Computed values

derived from the RPA on a second structure type (on r2SCAN's orbitals) run on KSrAs in P4/nmm, type: half-Heusler finished: unsigned energy difference vs. the MgAgAs-type half-Heusler structure (RPA) = 25 meV/atom